First-principles data

| crystal | space group | observed | theory | result |
|---|---|---|---|---|
| rhombohedral Pd3LiNa2 | R-3m, rhombohedral | - | DFT (r2SCAN) | mass per unit volume 5.91 g/cm3; decomposition energy ΔE_d (compound minus competing phases) -19 meV atom⁻¹; cohesive energy 2.92 eV/atom; total density of states (TDOS) at E_F 0.24 per eV per atom |
| trigonal Bi3OTe2 | P-3m1, trigonal | - | r2SCAN+rVV10 | mass per unit volume 8.51 g/cm3; decomposition energy ΔE_d (compound minus competing phases) 198 meV atom⁻¹; cohesive energy 2.93 eV/atom; total density of states (TDOS) at E_F 0.08 per eV per atom |
| hexagonal Ir3YB2 | P6/mmm, hexagonal | - | DFT (r2SCAN) | mass per unit volume 14.23 g/cm3; decomposition energy ΔE_d (compound minus competing phases) 13 meV atom⁻¹; cohesive energy 7.07 eV/atom; total density of states (TDOS) at E_F 0.28 per eV per atom |
| NiP4 | P21/c | - | DFT (r2SCAN) | mass per unit volume 4.02 g/cm3; cohesive energy 3.86 eV/atom; total density of states (TDOS) at E_F 0.457 per eV per atom |
| tetragonal RuLu4Te2 | I4/mcm, tetragonal | - | r2SCAN+rVV10 | mass per unit volume 9.23 g/cm3; cohesive energy 5.26 eV/atom; total density of states (TDOS) at E_F 0.384 per eV per atom |
| HCN | Imm2 | - | rev-vdW-DF2 | mass per unit volume 1.13 g/cm3; decomposition energy ΔE_d (compound minus competing phases) 483 meV atom⁻¹ |
| monoclinic aluminum niobate | C2/m, monoclinic | - | r2SCAN+rVV10 | mass per unit volume 4.35 g/cm3; decomposition energy ΔE_d (compound minus competing phases) 6 meV atom⁻¹; cohesive energy 6.78 eV/atom |
| orthorhombic RuRe3 | Imm2, orthorhombic | - | DFT (r2SCAN) | mass per unit volume 19.07 g/cm3; decomposition energy ΔE_d (compound minus competing phases) -23 meV atom⁻¹; total density of states (TDOS) at E_F 0.66 per eV per atom |
| cubic AlY3N | Pm-3m, cubic | - | DFT (r2SCAN) | mass per unit volume 4.71 g/cm3; decomposition energy ΔE_d (compound minus competing phases) -74 meV atom⁻¹; cohesive energy 5.21 eV/atom; total density of states (TDOS) at E_F 0.40 per eV per atom |
| monoclinic LaTlSiS4 | P2_1, monoclinic | - | DFT (r2SCAN) | mass per unit volume 4.50 g/cm3; decomposition energy ΔE_d (compound minus competing phases) -27 meV atom⁻¹; cohesive energy 4.64 eV/atom |
| PtHg | P4/mmm | - | DFT (r2SCAN) | mass per unit volume 18.67 g/cm3; cohesive energy 3.08 eV/atom; total density of states (TDOS) at E_F 0.243 per eV per atom |
| monoclinic Ca2Nb2O7 (calcium pyroniobate) | Cc, monoclinic | Ca2Nb2O7 (phase not stated): density 4.39 g/cm³ | DFT (r2SCAN) | mass per unit volume 4.41 g/cm3; decomposition energy ΔE_d (compound minus competing phases) 39 meV atom⁻¹; cohesive energy 6.52 eV/atom |
| trigonal Cu2CaS2 | P-3m1, trigonal | - | DFT (r2SCAN) | mass per unit volume 4.49 g/cm3; decomposition energy ΔE_d (compound minus competing phases) 17 meV atom⁻¹; cohesive energy 4.26 eV/atom |
| L21 InPd2Y | - | - | DFT-PBEsol | mass per unit volume 9.23 g/cm3; total density of states (TDOS) at E_F 0.50 per eV per atom |
| monoclinic MoNbO5Cl | Pm, monoclinic | - | optB86b-vdW | mass per unit volume 3.97 g/cm3; decomposition energy ΔE_d (compound minus competing phases) 45 meV atom⁻¹ |
| Ge2ON2 | Cmc21 | - | DFT (r2SCAN) | mass per unit volume 4.55 g/cm3; decomposition energy ΔE_d (compound minus competing phases) 4 meV atom⁻¹; cohesive energy 4.69 eV/atom |
| TiRuH3 | Cmcm | - | DFT (r2SCAN) | mass per unit volume 6.46 g/cm3; decomposition energy ΔE_d (compound minus competing phases) 55 meV atom⁻¹; cohesive energy 3.89 eV/atom; total density of states (TDOS) at E_F 0.30 per eV per atom |
| tetragonal CuTi2Sb3 | P-4m2, tetragonal | - | DFT (r2SCAN) | mass per unit volume 7.35 g/cm3; decomposition energy ΔE_d (compound minus competing phases) 71 meV atom⁻¹; cohesive energy 3.81 eV/atom; total density of states (TDOS) at E_F 0.62 per eV per atom |
| cubic PdCaNaH6 | F-43m, cubic | - | DFT (r2SCAN) | mass per unit volume 3.17 g/cm3; decomposition energy ΔE_d (compound minus competing phases) 60 meV atom⁻¹; cohesive energy 2.71 eV/atom; total density of states (TDOS) at E_F 0.15 per eV per atom |
| cubic double perovskite WCdSr2O6 | Fm-3m, cubic | - | DFT (r2SCAN) | mass per unit volume 6.77 g/cm3; decomposition energy ΔE_d (compound minus competing phases) 69 meV atom⁻¹; cohesive energy 5.53 eV/atom |
| orthorhombic MnHfB4 | Cmmm, orthorhombic | - | DFT (r2SCAN) | mass per unit volume 8.74 g/cm3; decomposition energy ΔE_d (compound minus competing phases) 34 meV atom⁻¹; cohesive energy 6.40 eV/atom; total density of states (TDOS) at E_F 0.24 per eV per atom |
| monoclinic Pb2MoO5 (dilead molybdate) | C2/m, monoclinic | density 7.1 g/cm³ (single crystal) | DFT (r2SCAN) | mass per unit volume 7.01 g/cm3; decomposition energy ΔE_d (compound minus competing phases) -4 meV atom⁻¹; cohesive energy 4.98 eV/atom |
| hexagonal Au4BaK | P6/mmm, hexagonal | - | DFT (r2SCAN) | mass per unit volume 9.49 g/cm3; decomposition energy ΔE_d (compound minus competing phases) 18 meV atom⁻¹; cohesive energy 3.32 eV/atom; total density of states (TDOS) at E_F 0.23 per eV per atom |
| tetragonal Na2RbH2F | I-4m2, tetragonal | - | r2SCAN+rVV10 | mass per unit volume 2.41 g/cm3; decomposition energy ΔE_d (compound minus competing phases) 53 meV atom⁻¹; cohesive energy 2.58 eV/atom |